DFT results

Compound & Case & Theory & Remark & Result \\
\hline
amorphous form of In$_{2}$O$_{3}$ & In atom (bonded to 6 O; 2.62 Å from the defect) at interstitial H (charge -1; as a hydroxyl; nearest metals In at 2.5 Å, In at 2.6 Å, In at 2.8 Å, In at 2.9 Å and In at 3.0 Å) & LAK on r2SCAN geometries & such values missed their lab check, which had only other elements; a learned potential made the glass; it may ionize in a larger cell; metals trap two of the electrons, and in HSE06 such forms are almost never as stable as charge +1; includes a lasting rearrangement of the glass & ¹¹⁵In nuclear quadrupole coupling constant (C_Q) 144 MHz \\
amorphous InGaZnO$_{4}$ quenched at 3 K/ps & In atom (bonded to 5 O; 2.97 Å from the defect) at an O vacancy with one H 3.7 Å away (charge -1; as H on metal; the missing O was bonded to 1 In, 1 Ga and 2 Zn; the metals nearest to the vacant site are Ga at 1.2 Å, Ga at 1.7 Å, Ga at 2.8 Å, Zn at 3.0 Å and In at 3.3 Å) & LAK on r2SCAN geometries & such values missed their lab check, which had only other elements; a learned potential made the glass; it may ionize in a larger cell; metals trap two of the electrons, and in HSE06 such forms are almost never as stable as charge +1 & ¹¹⁵In nuclear quadrupole coupling constant (C_Q) -132 MHz \\
amorphous In-Ga-Zn oxide (In:Ga:Zn = 1:4:1) & In atom (bonded to 5 O; 3.48 Å from the defect) at an O vacancy holding one H (charge +1; as H on metal; the missing O was bonded to 1 In and 2 Ga; nearest metals Ga at 2.1 Å, In at 2.5 Å, Ga at 2.6 Å, Ga at 3.2 Å and Ga at 3.4 Å) & LAK on r2SCAN geometries & such values missed their lab check, which had only other elements; a learned potential made the glass & ¹¹⁵In nuclear quadrupole coupling constant (C_Q) -157 MHz \\
amorphous indium gallium oxide with an atomic In:Ga ratio of 2:1 & In atom (bonded to 6 O at 2.06 to 2.47 Å), defect-free, quenched sample 3 & r2SCAN with semicore states & such values missed their lab check, which had only other elements; a learned potential made the glass; the sign means little, as η is near 1 & ¹¹⁵In nuclear quadrupole coupling constant (C_Q) 271 MHz \\
amorphous indium gallium zinc oxide with an atomic ratio of In:Ga:Zn = 10:1:1 & In atom (bonded to 4 O; to 5 O without the defect; 2.49 Å from the defect) at an O vacancy holding one H (charge +1; as H on metal; the missing O was bonded to 3 In and 1 Ga; nearest metals Ga at 1.8 Å, In at 2.2 Å, In at 2.5 Å, In at 2.8 Å and In at 3.6 Å) & LAK on r2SCAN geometries & such values missed their lab check, which had only other elements; a learned potential made the glass; the structure isn't a minimum in HSE06 & ¹¹⁵In nuclear quadrupole coupling constant (C_Q) 242 MHz \\
amorphous indium gallium zinc oxide with an atomic ratio of In:Ga:Zn = 3:1:1 & In atom (bonded to 6 O; 3.73 Å from the defect) at an O vacancy holding one H (charge +1; as H on metal; the missing O was bonded to 4 In; nearest metals In at 2.1 Å, In at 2.2 Å, In at 2.6 Å, In at 2.6 Å and In at 3.7 Å) & LAK on r2SCAN geometries & such values missed their lab check, which had only other elements; a learned potential made the glass & ¹¹⁵In nuclear quadrupole coupling constant (C_Q) 160 MHz \\
amorphous indium gallium zinc oxide with an atomic ratio of In:Ga:Zn = 5:1:6 & In atom (bonded to 5 O; 2.30 Å from the defect) at an O vacancy holding one H (charge +1; as H on metal; the missing O was bonded to 1 In and 2 Zn; nearest metals Zn at 1.9 Å, Zn at 2.0 Å, In at 2.3 Å, Zn at 2.8 Å and Zn at 3.1 Å) & DFT-r2SCAN & such values missed their lab check, which had only other elements; a learned potential made the glass; includes a lasting rearrangement of the glass & ¹¹⁵In nuclear quadrupole coupling constant (C_Q) 294 MHz; η$_{Q}$ 0.83 \\
amorphous indium zinc oxide with an atomic In:Zn ratio of 1:1 & In atom (bonded to 5 O; 2.99 Å from the defect) at an O vacancy with one H 2.2 Å away (charge -1; as H on metal; the missing O was bonded to 2 In and 1 Zn; the metals nearest to the vacant site are Zn at 1.7 Å, In at 1.7 Å, In at 1.9 Å, Zn at 3.1 Å and Zn at 3.5 Å) & DFT-r2SCAN & such values missed their lab check, which had only other elements; a learned potential made the glass; it may ionize in a larger cell; metals trap two of the electrons, and in HSE06 such forms are almost never as stable as charge +1 & ¹¹⁵In nuclear quadrupole coupling constant (C_Q) 140 MHz; η$_{Q}$ 0.22 \\
amorphous indium zinc oxide with an atomic In:Zn ratio of 2:1 & In atom (bonded to 6 O at 2.13 to 2.25 Å), defect-free, quenched sample 8 & r2SCAN with semicore states & such values missed their lab check, which had only other elements; a learned potential made the glass; the sign means little, as η is near 1 & ¹¹⁵In nuclear quadrupole coupling constant (C_Q) 165 MHz \\
amorphous indium gallium oxide with an atomic In:Ga ratio of 3:1 & In atom (bonded to 5 O at 2.05 to 2.21 Å), defect-free, quenched sample 6 & r2SCAN with semicore states & such values missed their lab check, which had only other elements; a learned potential made the glass & ¹¹⁵In nuclear quadrupole coupling constant (C_Q) 277 MHz \\
amorphous indium gallium zinc oxide with an atomic ratio of In:Ga:Zn = 2:3:1 & In atom (bonded to 5 O and 1 H; to 6 O without the defect; 2.05 Å from the defect) at an O vacancy with one H 2.5 Å away (charge -1; as H on metal; the missing O was bonded to 2 In, 1 Ga and 1 Zn; the metals nearest to the vacant site are In at 1.6 Å, Ga at 1.7 Å, Zn at 2.3 Å, In at 2.6 Å and In at 3.5 Å) & HSE06 on r2SCAN geometries & such values missed their lab check, which had only other elements; a learned potential made the glass; metals trap two of the electrons, and in HSE06 such forms are almost never as stable as charge +1 & ¹¹⁵In nuclear quadrupole coupling constant (C_Q) -258 MHz \\
amorphous indium gallium zinc oxide with an atomic ratio of In:Ga:Zn = 4:1:1 & In atom (bonded to 6 O; 3.99 Å from the defect) at interstitial H (charge -1; as H on metal; nearest metals In at 1.8 Å, In at 3.1 Å, In at 3.4 Å, In at 3.5 Å and In at 3.5 Å) & LAK on r2SCAN geometries & such values missed their lab check, which had only other elements; a learned potential made the glass; usually not the lowest form at this charge & ¹¹⁵In nuclear quadrupole coupling constant (C_Q) 223 MHz \\
amorphous indium gallium zinc oxide with an atomic ratio of In:Ga:Zn = 4:2:3 & In atom (bonded to 5 O; 3.47 Å from the defect) at an O vacancy (charge +2; the missing O was bonded to 1 In, 1 Ga and 1 Zn; nearest metals In at 2.3 Å, Zn at 2.7 Å, Zn at 2.7 Å, Ga at 3.2 Å and Ga at 3.4 Å) & LAK on r2SCAN geometries & such values missed their lab check, which had only other elements; a learned potential made the glass; includes a lasting rearrangement of the glass; the sign means little, as η is near 1 & ¹¹⁵In nuclear quadrupole coupling constant (C_Q) 191 MHz \\
amorphous indium gallium oxide with an atomic In:Ga ratio of 1:2 & In atom (with a share of the trapped electrons; neighbours O at 2.17, 2.23, 2.32 and 2.55 Å; nearest metal In at 2.86 Å; 4.03 Å from the defect) at an O vacancy holding one H (charge -1; as H on metal; the missing O was bonded to 3 Ga; nearest metals Ga at 1.9 Å, Ga at 2.1 Å, Ga at 2.4 Å, Ga at 2.7 Å and Ga at 3.4 Å) & DFT-r2SCAN & such values missed their lab check, which had only other elements; a learned potential made the glass; it may ionize in a larger cell; metals trap two of the electrons, and in HSE06 such forms are almost never as stable as charge +1 & ¹¹⁵In nuclear quadrupole coupling constant (C_Q) 158 MHz; η$_{Q}$ 0.38 \\
amorphous indium gallium zinc oxide with an atomic ratio of In:Ga:Zn = 3:2:1 & In atom (bonded to 5 O and 1 H; to 6 O without the defect; 2.23 Å from the defect) at an O vacancy holding one H (charge +1; as H on metal; the missing O was bonded to 3 In and 1 Ga; nearest metals In at 2.1 Å, In at 2.3 Å, In at 2.3 Å, Ga at 2.4 Å and Ga at 3.7 Å) & HSE06 on r2SCAN geometries & such values missed their lab check, which had only other elements; a learned potential made the glass; the sign means little, as η is near 1 & ¹¹⁵In nuclear quadrupole coupling constant (C_Q) 302 MHz \\
amorphous indium gallium oxide with an atomic In:Ga ratio of 1:1 & In atom (bonded to 6 O at 2.07 to 2.36 Å), defect-free, quenched sample 8 & r2SCAN with semicore states & such values missed their lab check, which had only other elements; a learned potential made the glass & ¹¹⁵In nuclear quadrupole coupling constant (C_Q) 188 MHz \\
amorphous In-Zn oxide (In:Zn = 5:1) & In atom (bonded to 5 O; 3.86 Å from the defect) at an O vacancy holding two H (charge +2; as one H on metal and a hydroxyl; the missing O was bonded to 3 In; nearest metals In at 2.0 Å, In at 2.3 Å, In at 2.7 Å, Zn at 2.8 Å and In at 3.5 Å) & DFT-r2SCAN & such values missed their lab check, which had only other elements; a learned potential made the glass & ¹¹⁵In nuclear quadrupole coupling constant (C_Q) 127 MHz; η$_{Q}$ 0.71 \\
amorphous indium gallium zinc oxide with an atomic ratio of In:Ga:Zn = 2:1:1 & In atom (bonded to 6 O; 3.47 Å from the defect) at an O vacancy holding two H (charge 0; as two H on metals; the missing O was bonded to 1 In, 2 Ga and 1 Zn; nearest metals Ga at 1.7 Å, Zn at 1.8 Å, In at 2.2 Å, Ga at 3.1 Å and In at 3.7 Å) & HSE06 on r2SCAN geometries & such values missed their lab check, which had only other elements; a learned potential made the glass & ¹¹⁵In nuclear quadrupole coupling constant (C_Q) 206 MHz \\
amorphous In-Ga-Zn oxide (In:Ga:Zn = 2:1:3) & In atom (bonded to 5 O at 2.14 to 2.26 Å), defect-free, quenched sample 4 & r2SCAN with semicore states & such values missed their lab check, which had only other elements; a learned potential made the glass & ¹¹⁵In nuclear quadrupole coupling constant (C_Q) -276 MHz \\
amorphous indium gallium zinc oxide with an atomic ratio of In:Ga:Zn = 3:1:2 & In atom (bonded to 6 O; 3.20 Å from the defect) at interstitial H (charge +1; as a hydroxyl; nearest metals Zn at 2.4 Å, Zn at 2.5 Å, Zn at 2.7 Å, Zn at 2.8 Å and Ga at 3.1 Å) & LAK on r2SCAN geometries & such values missed their lab check, which had only other elements; a learned potential made the glass & ¹¹⁵In nuclear quadrupole coupling constant (C_Q) -66 MHz \\
amorphous In-Ga oxide (In:Ga = 1:5) & In atom (bonded to 6 O; 3.95 Å from the defect) at an O vacancy holding one H (charge -1; as H on metal; the missing O was bonded to 1 In and 2 Ga; nearest metals Ga at 1.3 Å, Ga at 2.0 Å, In at 2.2 Å, Ga at 3.5 Å and Ga at 3.6 Å) & LAK on r2SCAN geometries & such values missed their lab check, which had only other elements; a learned potential made the glass; metals trap two of the electrons, and in HSE06 such forms are almost never as stable as charge +1 & ¹¹⁵In nuclear quadrupole coupling constant (C_Q) 249 MHz \\
amorphous indium gallium zinc oxide with an atomic ratio of In:Ga:Zn = 1:1:2 & In atom (bonded to 6 O at 2.14 to 2.58 Å), defect-free, quenched sample 7 & r2SCAN with semicore states & such values missed their lab check, which had only other elements; a learned potential made the glass & ¹¹⁵In nuclear quadrupole coupling constant (C_Q) 266 MHz \\
amorphous In-Zn oxide (In:Zn = 1:3) & In atom (bonded to 6 O; 3.99 Å from the defect) at an O vacancy holding two H (charge 0; as two H on metals; the missing O was bonded to 3 In and 1 Zn; nearest metals In at 1.7 Å, Zn at 2.3 Å, In at 2.4 Å, In at 2.7 Å and In at 3.6 Å) & DFT-r2SCAN & such values missed their lab check, which had only other elements; a learned potential made the glass & ¹¹⁵In nuclear quadrupole coupling constant (C_Q) -170 MHz; η$_{Q}$ 0.57 \\
amorphous indium gallium zinc oxide with an atomic ratio of In:Ga:Zn = 2:1:2 & In atom (bonded to 6 O; 3.74 Å from the defect) at interstitial H (charge -1; as H on metal; nearest metals Zn at 1.7 Å, Zn at 1.7 Å, In at 3.2 Å, In at 3.2 Å and Zn at 3.5 Å) & DFT-r2SCAN & such values missed their lab check, which had only other elements; a learned potential made the glass; usually not the lowest form at this charge & ¹¹⁵In nuclear quadrupole coupling constant (C_Q) 283 MHz; η$_{Q}$ 0.81 \\